Simulation summary

According to RPA, on RPBE's structures, the KRh3O6 (001) surface (Cmcm) (sites: 1) (remark: relaxed again to a volume 8% larger than its try's) has an adsorption energy of O in the RPA of 3.03 eV, an adsorption energy of OOH in the RPA of 3.60 eV and an adsorption energy of O less that of OOH in the RPA of -0.57 eV.

According to RPA, on RPBE's structures, the BiPd2Te3 (111) surface (Cm) (sites: 1) (remark: relaxed again to an a axis 7% longer than its try's) has an adsorption energy of O in the RPA of 1.64 eV.

At the RPA, on RPBE's structures level, the Pt7Ag9Ga2 (0001) surface (P3m1) (sites: 1) shows an adsorption energy of O in the RPA of 1.45 eV, an adsorption energy of OH in the RPA of 0.53 eV and an adsorption energy of O less that of OH in the RPA of 0.92 eV.

According to RPA, on RPBE's structures, the Pd2CuAg (111) surface (P4/mmm) (sites: 1) has an adsorption energy of O in the RPA of 0.92 eV, an adsorption energy of OH in the RPA of 0.28 eV and an adsorption energy of O less that of OH in the RPA of 0.64 eV.

According to RPA, on RPBE's structures, the RhBi2 (0001) surface (P31m) (sites: 1) has an adsorption energy of O in the RPA of 1.49 eV, an adsorption energy of OH in the RPA of 0.69 eV and an adsorption energy of O less that of OH in the RPA of 0.81 eV.

According to RPA, on RPBE's structures, the Pt2CuAg (0001) surface (R-3m) (sites: 1) has an adsorption energy of O in the RPA of 1.39 eV, an adsorption energy of OH in the RPA of 0.81 eV and an adsorption energy of O less that of OH in the RPA of 0.58 eV.

According to RPA, on RPBE's structures, the RhHg2 (100) surface (P4/mmm) (sites: 1) has an adsorption energy of O in the RPA of 1.07 eV, an adsorption energy of OH in the RPA of 0.14 eV and an adsorption energy of O less that of OH in the RPA of 0.92 eV.